Calculated properties

crystal  case  theory  remark  core-level Ir 4f7/2 binding energy (from the Fermi level, calibrated to one measured line) [eV]  core-level Ir 4f7/2 binding-energy shift (relative to the substrate's own line) [eV]  initial-state part of the Ir 4f7/2 shift (relative to the substrate's own line) [eV]  final-state (screening) part of the Ir 4f7/2 shift (relative to the substrate's own line) [eV]
clean Ir(111) surface  surface Ir atom (bonded to 9 Ir, and to Cl of the adsorbate; level with the adsorbate-free surface's top heavy atom; one of 4 alike) beside reacted BCl3 (split into BCl2 (on Ir) and Cl (on Ir)), areal coverage of 0.98 per square nanometer  r2SCAN ΔSCF on r2SCAN+rVV10 geometries  its lab check passed, but had no case like this; other products may be lower  60.47  -0.34  -0.34  0.00